Calculated properties

At the HSE level, CoGeNi3Si3 (R3) shows a density of states within about 0.4 eV of the Fermi level of 0.217 states/eV per atom.
At the BEEF-vdW level, hexagonal close-packed ruthenium shows a density of states within about 0.4 eV of the Fermi level of 0.836 states/eV per atom.
At the HSE level, a Zr substitutional on Ta in Nb2Ru5Ta (Pbam) (substitution level 1/4) shows a density of states within about 0.4 eV of the Fermi level of 0.349 states/eV per atom.
At the r2SCAN+rVV10 level, neutral antisite W on the Te sublattice (site 2 of 2) in NbSe6Te2W3 (P3m1) (simulation box of 36 atoms) shows a density of states within about 0.4 eV of the Fermi level of 0.298 states/eV per atom.
At the r²SCAN level, a Cu substitutional on Cr in B4CrTa (P6/mmm) (substitution level 1/4) shows a density of states within about 0.4 eV of the Fermi level of 0.188 states/eV per atom, a spin polarisation near the Fermi level of 17.98 %, a net spin moment of the cell of 7.326 μB and a largest spin moment on one atom of 2.488 μB.
At the GGA-PBEsol level, BaNaNb2O6 (P4/mmm) shows a density of states within about 0.4 eV of the Fermi level of 0.176 states/eV per atom, a shear modulus (Hill average) of 105.2 GPa, a Young's modulus (Hill average) of 266.3 GPa, an elastic constant C11 of 324.5 GPa, an elastic constant C12 of 154.8 GPa and an elastic constant C13 of 90.57 GPa.
According to GGA-PBEsol, a Mg substitutional on Ti in Au2Ti (I4/mmm) (substitution level 1/9) has a density of states within about 0.4 eV of the Fermi level of 0.610 states/eV per atom, a spin polarisation near the Fermi level of 8.12 %, a net spin moment of the cell of 1 μB and a largest spin moment on one atom of 0.183 μB.
At the HSEsol level, a Sb substitutional on Se (site 4 of 5) in Pt3Se10Zr2 (P-3m1) (substitution level 1/30) shows a density of states within about 0.4 eV of the Fermi level of 0.129 states/eV per atom.
According to BLYP, a neutral Nb monovacancy (site 3 of 3) in N6Nb5Zr (P-6m2) (simulation box of 48 atoms) has a density of states within about 0.4 eV of the Fermi level of 0.303 states/eV per atom.
At the vdW-DF-cx level, S2Se2TaW (P3m1) shows a density of states within about 0.4 eV of the Fermi level of 0.362 states/eV per atom.
According to HSE, Ga substituting for Al in Sc4AlN3 (P63/mmc) (16.7% Ga) has a density of states within about 0.4 eV of the Fermi level of 0.181 states/eV per atom.
According to r²SCAN, As3Ba2Cu3Sr (R32) has a density of states within about 0.4 eV of the Fermi level of 0.219 states/eV per atom, a shear modulus (Hill average) of 38.39 GPa, a Young's modulus (Hill average) of 94.68 GPa, an energy of mixing from SrCuAs and BaCuAs in the P-6m2 structure of 10.17 meV/atom, a Poisson's ratio (Hill average) of 0.233 and a longitudinal speed of sound in a polycrystal of 4.316 km/s.